Simulation summary

Crystal & Space group & Case & Functional & Remark & Smallest-magnitude ¹¹B A-tensor principal component [MHz] & Boron-11 HFC principal value (second largest in magnitude) [MHz] & ¹¹B hyperfine tensor eigenvalue of largest magnitude [MHz] & Core spin-polarisation contribution to the ¹¹B Fermi contact term [MHz] \\
\hline
h-BN & P63/mmc & Mg on B's site next to a vacancy of N, at the measured lattice, charge -1, spin 1/2, about Cs symmetry, nucleus: B with 2 N at 1.46 to 1.55 Å, with the most spin, mean of 2 alike & HSE06 & in a test radical the isotropic part was over 25% off the all-electron value & 0.55 & -1.28 & 49.9 & -22.1 \\